Simulation summary

We ran r²SCAN+rVV10 on OSe2U2 (P212121) (anion: Se) and found that its energy of hydrolysis to H2Se is -0.25 eV per H₂O. We ran r²SCAN+rVV10 on GeIn2Li2Se6 (Cc) (anion: Se) and found that its energy of hydrolysis to H2Se is 0.20 eV per H₂O.